{"formula": "Hf₂Pt₂GaBi", "sg": "P4̄m2, no. 115", "xc": "r²SCAN", "calculated E_gap [eV]": 0.77}
{"formula": "Cd₂PtO₄", "sg": "Cmmm, no. 65", "xc": "MACE-MPA-0 (machine-learned potential)", "remark": "without LO-TO splitting", "top zone-centre optical mode [cm^-1]": 508}